Within GGA-PBEsol, PtPd2Au [P4/mmm] (+3% biaxial strain in the (001) plane) is found to have a DOS near E_F (about ±0.2 eV) of 1.447 states/eV per atom, an average v_F of 2.748 10⁵ m/s and an average in-plane stress (σ_xx + σ_yy)/2 (tensile > 0) of 3.511 GPa.
CoNi4Al5 [P3m1] (-2.4% biaxial strain in the (0001) plane) was studied in HSE06, where its DOS near E_F (about ±0.2 eV) equals 0.310 states/eV per atom, its spin polarization ratio near the Fermi energy equals -18.63 % and its maximum local spin moment equals 1.802 Bohr magnetons.